Simulation summary

## In5S5Cl (P21/m)
r2SCAN results
computed direct band gap: 1.62 eV

## Bi$_2$GeO$_5$ (Cmc2$_1$)
HSE06 results
computed direct band gap: 3.86 eV
computed E$_g$ (with SOC): 3.48 eV
computed minimum vertical band gap in the presence of SOC: 3.64 eV
experiment: Bi2GeO5 (orthorhombic, Cmc21): optical gap = 3.35 eV (powder, nanostructure, from absorption edge near 370 nm, nanosheet microflowers, UV-vis diffuse reflectance)

## AcZnAsO (P4/nmm)
HSE06 results
computed direct band gap: 1.10 eV
computed E$_g$ (with SOC): 0.95 eV
computed minimum vertical band gap in the presence of SOC: 0.95 eV

## Cd4Be3Si3O12S (P-43n)
HSE06 results
computed direct band gap: 4.69 eV
computed E$_g$ (with SOC): 4.66 eV

## Ca2AlVO6 (P21/c)
HSE06 results
computed direct band gap: 3.03 eV
computed E$_g$ (with SOC): 2.99 eV

## Sr$_2$CuRhO$_5$ (Cmc2$_1$)
HSE06 results
computed direct band gap: 1.46 eV

## NaMg(SO4)F (C2/c)
HSE06 results
computed direct band gap: 7.88 eV
computed E$_g$ (with SOC): 7.88 eV

## ErBi$_2$O$_4$Br (P4/mmm)
GW (G₀W₀@r2SCAN) results
remark: 4f levels left out
computed direct band gap: 3.17 eV
quasiparticle residue at the top of the valence band: 0.78
QP renormalization factor Z$_{CBM}$: 0.83
computed E$_g$ (with SOC): 2.62 eV
computed minimum vertical band gap in the presence of SOC: 3.00 eV